Calculated properties

bismuth aluminum telluride BiAlTe₃ (No. 11) / HLE17 (remark: doubtful) / mh* (harmonic average over directions) 0.826 m0
Tl6AsPO8 (P3) / TASK / mh* (harmonic average over directions) 2.211 m0
Ba3SrSn2O8 (Cm) / MGGAC (remark: doubtful) / mh* (harmonic average over directions) 1.870 m0
NaCN₄H₃O (No. 51), atomically thin sheet, 1 layer thick / HSE06+D3 (remark: doubtful) / mh* (harmonic average over directions) 1.931 m0